DFT results

- gaseous ZrMe(OMe), name: methoxo(methyl)zirconium: r²SCAN-D4//ωB97X-D3(BJ) (remark: the singlet is spin-contaminated, so the true gap may differ much; a ground state's spin is unsure) Eel(S = 0) − Eel(S = 1) 0.05 eV
- gaseous MoF2Cl2, name: dichlorodifluoromolybdenum: PBE0-D3(BJ)//ωB97X-D3(BJ) (remark: the singlet is spin-contaminated, so the true gap is probably about twice this) Eel(S = 0) − Eel(S = 1) 0.37 eV
- gaseous TaCl2Br, name: bromodichlorotantalum: PBE0-D3(BJ)//ωB97X-D3(BJ) (remark: the singlet is spin-contaminated, so the true gap may differ much; a ground state's spin is unsure) Eel(S = 0) − Eel(S = 1) 0.08 eV
- gaseous WHCl4⁻, triplet, anion of: tetrachlorohydridotungsten: PBE0-D3(BJ)//ωB97X-D3(BJ) (remark: the singlet is spin-contaminated, so the true gap is probably about twice this) Eel(S = 0) − Eel(S = 1) 0.36 eV
- gaseous MoO(OMe)⁻, triplet, anion of: methoxooxomolybdenum: r²SCAN-D4//ωB97X-D3(BJ) (remark: the singlet is spin-contaminated, so the true gap is probably about twice this) Eel(S = 0) − Eel(S = 1) 0.11 eV
- gaseous Sn(OEt)⁻, triplet, anion of: ethoxotin: PBE0-D3(BJ)//ωB97X-D3(BJ) (remark: the singlet is spin-contaminated, so the true gap is probably about twice this) Eel(S = 0) − Eel(S = 1) 0.21 eV
- gaseous WMe3⁺, triplet, cation of: trimethyltungsten: ωB97M-V//ωB97X-D3(BJ) (remark: the singlet is spin-contaminated, so the true gap may differ much; a ground state's spin is unsure) Eel(S = 0) − Eel(S = 1) 0.09 eV
- gaseous RhMe, name: methylrhodium: B2GP-PLYP-D3(BJ)//ωB97X-D3(BJ) (remark: the singlet is spin-contaminated, so the true gap may differ much; a ground state's spin is unsure) Eel(S = 0) − Eel(S = 1) 0.23 eV
- gaseous TaMeCl2, name: dichloro(methyl)tantalum: PBE0-D3(BJ)//ωB97X-D3(BJ) (remark: the singlet is spin-contaminated, so the true gap may differ much; a ground state's spin is unsure) Eel(S = 0) − Eel(S = 1) 0.09 eV
- gaseous MoH2F3⁻, triplet, anion of: trifluorodihydridomolybdenum: PBE0-D3(BJ)//ωB97X-D3(BJ) (remark: the singlet is spin-contaminated, so the true gap may differ much) Eel(S = 0) − Eel(S = 1) 0.21 eV
- gaseous RhF(OH)⁺, triplet, cation of: fluoro(hydroxo)rhodium: PBE0-D3(BJ)//ωB97X-D3(BJ) (remark: the singlet is spin-contaminated, so the true gap is probably about twice this) Eel(S = 0) − Eel(S = 1) 0.26 eV
- gaseous AsO⁻, triplet, anion of: arsenic monoxide: ωB97M-V//ωB97X-D3(BJ) (remark: the singlet is spin-contaminated, so the true gap is probably about twice this) Eel(S = 0) − Eel(S = 1) 0.24 eV
- gaseous ZrClBr, name: bromochlorozirconium: r²SCAN-D4//ωB97X-D3(BJ) (remark: the singlet is spin-contaminated, so the true gap is probably about twice this) Eel(S = 0) − Eel(S = 1) 0.17 eV
- gaseous MoCl5(NHMe2)⁻, triplet, anion of: pentachloro(dimethylamine)molybdenum: ωB97M-V//ωB97X-D3(BJ) (remark: the singlet is spin-contaminated, so the true gap is probably about twice this) Eel(S = 0) − Eel(S = 1) 0.35 eV
- gaseous MoI5⁻, triplet, anion of: molybdenum pentaiodide: B2GP-PLYP-D3(BJ)//ωB97X-D3(BJ) (remark: the singlet is spin-contaminated, so the true gap is probably about twice this) Eel(S = 0) − Eel(S = 1) 0.33 eV
- gaseous Ir(CO)(N2)⁺, triplet, cation of: carbonyl(dinitrogen)iridium: B2GP-PLYP-D3(BJ)//ωB97X-D3(BJ) (remark: the singlet is spin-contaminated, so the true gap is probably about twice this) Eel(S = 0) − Eel(S = 1) 0.25 eV
- gaseous Ti(NMe2)3⁻, triplet, anion of: tris(dimethylamido)titanium: PBE0-D3(BJ)//ωB97X-D3(BJ) (remark: the singlet is spin-contaminated, so the true gap may differ much; a ground state's spin is unsure) Eel(S = 0) − Eel(S = 1) 0.21 eV
- gaseous Bi(SH), name: (sulfanyl)bismuth: B2GP-PLYP-D3(BJ)//ωB97X-D3(BJ) (remark: the singlet is spin-contaminated, so the true gap is probably about twice this) Eel(S = 0) − Eel(S = 1) 0.25 eV
- gaseous TiCl(NMe2), name: chloro(dimethylamido)titanium: ωB97M-V//ωB97X-D3(BJ) (remark: the singlet is spin-contaminated, so the true gap is probably about twice this) Eel(S = 0) − Eel(S = 1) 0.31 eV
- gaseous MoCl2Br3⁻, triplet, anion of: tribromodichloromolybdenum: r²SCAN-D4//ωB97X-D3(BJ) (remark: the singlet is spin-contaminated, so the true gap is probably about twice this) Eel(S = 0) − Eel(S = 1) 0.37 eV
- gaseous IrCl3(OH)⁻, triplet, anion of: trichloro(hydroxo)iridium: ωB97M-V//ωB97X-D3(BJ) (remark: the singlet is spin-contaminated, so the true gap is probably about twice this) Eel(S = 0) − Eel(S = 1) 0.30 eV
- gaseous MoCl4(OtBu)⁻, triplet, anion of: (tert-butoxo)tetrachloromolybdenum: r²SCAN-D4//ωB97X-D3(BJ) (remark: the singlet is spin-contaminated, so the true gap is probably about twice this) Eel(S = 0) − Eel(S = 1) 0.38 eV
- gaseous RuMe2, name: dimethylruthenium: B2GP-PLYP-D3(BJ)//ωB97X-D3(BJ) (remark: the singlet is spin-contaminated, so the true gap is probably about twice this) Eel(S = 0) − Eel(S = 1) 0.36 eV
- gaseous CuCl(OH)⁺, triplet, cation of: chloro(hydroxo)copper: ωB97M-V//ωB97X-D3(BJ) (remark: the singlet is spin-contaminated, so the true gap is probably about twice this; a ground state's spin is unsure) Eel(S = 0) − Eel(S = 1) 0.08 eV